First-principles data

Task: estimate the evGW0@PBEsol result for Y6WO12 in #148.
Answer: computed Eg 5.23 eV

Q: What does PBEsol give for Lu2SnO in #129 (uniaxially strained by +1.5% along [110])?
A: The average volume per atom is 20.3 A^3/atom.